GGA-PBE predicts that Fe2SeTe(11-20) (space group P-6m2, hexagonal) (4.0 Å thick film) has a surface formation energy of 0.28 J/m2.